Pt2Si (P31m), point defect Ru_Pt (11-fold site), 1/18 substitution | r2SCAN meta-GGA | near-Fermi-level density of states (DOS, window half-width ≈ 0.4 eV) 0.252 states/eV per atom